Computed values

The etch step (*O)SiF3 + FNO(g) → *ONO + SiF4(g) (FNO breaking the last Si-O back bond; once the site has reacted with 2 HF) on amorphous SiO2 with a surface OH density of 4.1 nm⁻² (reaction site: Si, initial bonds to F: 1.56, 1.57 and 1.57 Å, to O: 1.60 Å, bond broken: 1.60 Å, cell area: 1.45 nm²) was studied in HSE06-D3(BJ)//r2SCAN+rVV10 with a ωB97M-V cluster correction (remark: not checked against measurements; one patch of a glass that a learned potential made; one site of one small amorphous model; the surface is metastable, as it has a lower form), where its adsorption energy of the pre-reaction complex (negative if exothermic) equals -0.35 eV, its energy of reaction for infinitely separated reactants and products equals 0.06 eV, its ΔE (separated reactants → adsorbed products) equals -0.04 eV and its desorption energy E_des of the volatile product equals 0.10 eV.
The etch step (*Si)(*SiH)SiCl2 + HCl(g) → (*SiH)SiCl3 + *SiH (HCl breaking the Si-Si back bond; once the site has reacted with 1 HCl) on Si(110), with one H on each top Si atom (1.25 nm² cell) was studied in HSE06-D3(BJ)//r2SCAN+rVV10 with a ωB97M-V cluster correction (remark: not checked against measurements), where its adsorption energy of the pre-reaction complex (negative if exothermic) equals -0.22 eV and its energy of the product state with respect to the non-interacting reactants equals -2.01 eV.